orthorhombic Hf2Fe2Ir4CoNi3Ga4 (space group No. 42) was studied in PBEsol, where its mean distance from Ni to its 13 nearest neighbours equals 2.720 Å. orthorhombic SrZnGa (space group No. 44) was studied in r2SCAN+SOC (remark: doubtful: it includes the strain energy of another functional's geometry), where its formation energy equals -0.4 eV/atom. Na6CdGe2 (space group C2/m) was studied in PBEsol, where its density of states within about 0.4 eV of the Fermi level equals 0.193 states/eV per atom. Within mBEEF, rhombohedral YCo2Zn (space group No. 160) (remark: doubtful: it includes the strain energy of another functional's geometry) is found to have a formation energy of -0.2 eV/atom. tetragonal Sc2BiO (space group No. 129) was studied in PBEsol, where its lowest optical phonon at the zone centre (negative if imaginary) equals 52.61 cm⁻¹. monoclinic ordered Li5GaSe0.5S3.5 (space group No. 8) (close pair) was studied in r2SCAN+SOC, where its calculated widest gap near the Fermi level equals 3.212 eV and its calculated gap between filled and empty levels equals 3.212 eV. Ir2CoZn (space group I-4m2) was studied in PBEsol+DMFT, where its largest lasting moment of a d shell in the paramagnet equals 0.305 μB, its largest instantaneous moment of a d shell equals 1.497 μB and its mass enhancement of the quasiparticles equals 1.313. A neutral Ga-on-Br antisite (site 1 of 2) in AgGaBr2I2 (space group P1) (30-atom cell, from the pure elements) was studied in r²SCAN, where its formation energy equals 2.7 eV.